crystal	symmetry	case	method	remark	E_vac − E_VBM [eV]
SnSi₈C	Cm	(010) face, 7.4 Å thin film	HISS	doubtful: the k-points may have missed a band edge, or a crossing of bands	5.25